DFT results

HSE06 on r2SCAN+rVV10 geometries predicts that Li/V co-doped zinc-blende AlN (12.5% Li and 12.5% V, as fractions of cation sites) (stress-free, Al36Li6V6N48 SQS supercell, one configuration) (remark: not checked against measurements) has a valence-band maximum relative to that of the wurtzite phase, aligned at the anions of -0.01 eV and a conduction-band offset relative to the wurtzite phase, aligned at the anions of 0.16 eV.
HSE06 on r2SCAN+rVV10 geometries predicts that AlN in the flat-layer P6_3/mmc-type hexagonal structure (planarity imposed), with Zn on 25% and Sn on 25% of cation sites (stress-free, Al24Zn12Sn12N48 SQS supercell, one configuration) (remark: not checked against measurements) has a valence-band maximum relative to that of the wurtzite phase, aligned at the anions of 0.52 eV and a conduction-band offset relative to the wurtzite phase, aligned at the anions of 0.21 eV.
HSE06 on r2SCAN+rVV10 geometries predicts that Mg/Ti co-doped zinc-blende Al0.67Sc0.33N (4.17% Mg and 4.17% Ti, as fractions of cation sites) (stress-free, Al28Sc16Ti2Mg2N48 SQS supercell, one configuration) (remark: not checked against measurements) has a valence-band maximum relative to that of the wurtzite phase, aligned at the anions of 0.12 eV and a conduction-band offset relative to the wurtzite phase, aligned at the anions of -0.08 eV.
HSE06 on r2SCAN+rVV10 geometries gives AlN in the flat-layer P6_3/mmc-type hexagonal structure (planarity imposed), with Be on 4.17% and Si on 4.17% of cation sites (stress-free, Al44Be2Si2N48 SQS supercell, one configuration) (remark: not checked against measurements) a valence-band maximum relative to that of the wurtzite phase, aligned at the anions of 1.13 eV and a conduction-band offset relative to the wurtzite phase, aligned at the anions of 0.23 eV.